Calculations on the Sr-terminated orthorhombic perovskite-structured strontium hafnate (010)–iridium(001) interface with r2SCAN+rVV10 with HSE06 band edges yield an n-type Schottky barrier of 2.52 eV.
Calculations on Ir2Si(010)/magnesium oxide (100) with r2SCAN+rVV10 (remark: this method failed a lab check: work of separation) yield a work of separation W_sep of 0.998 J m⁻².